First-principles data

## Ti2ZnN MAX phase
PET-MAD-S 1.6 (machine-learned potential) results
wavenumber of the lowest-lying optical phonon at the Brillouin zone centre (negative if imaginary): 80.50 cm^-1

## ScTl2InCl6 (R3, No. 146), uniaxially strained by +1.5% along [1-100]
PBEsol results
static relative permittivity: 15

## cesium silver bismuth bromide (Cs2AgBiBr6) (Fm-3m, No. 225), at p = 2 GPa
PET-OMAD-S (machine-learned potential) results
mean atomic volume: 33 A^3/atom

## ordered Si0.25Ge0.75C (Pm, No. 6)
r²SCAN results
mean atomic volume: 15 A^3/atom

## Hf5Pd3 (P4/mmm, No. 123)
PBEsol results
incompressibility: 147 GPa

## In4BPSb4 (R3m)
PET-OMAD-S (machine-learned potential) results
incompressibility: 50 GPa

## Ba2MgCl6 (P-62m, No. 189)
PET-OMat-S (machine-learned potential) results
remark: without LO-TO splitting
maximum zone-center phonon frequency (no LO-TO splitting): 243 cm^-1

## β-cristobalite SiO2 (I-42d), -2% uniaxial strain along [110]
PET-MAD-S 1.6+D3(BJ) (machine-learned potential) results
mean phonon thermal conductivity κph at a temperature of 300 K: 13.03 W/m-K
in-plane (⊥ c) lattice thermal conductivity at 300 K: 13.64 W/m-K
c-axis κ_lat at 300 K: 11.82 W/m-K
average lattice thermal conductivity of the isotopically pure crystal at 300 K: 13.06 W/m-K
observed: unstrained SiO2 (amorphous, fused quartz): thermal conductivity = 1.38 W/(m K) (300 K); unstrained SiO2 (low quartz, P3121): thermal conductivity = 10.4 W/(m K) (single crystal, along c, 298 K); unstrained SiO2 (phase not stated): thermal conductivity = 6.19 W/(m K) (single crystal, in the basal plane, 298 K, crystalline silica, polymorph not named)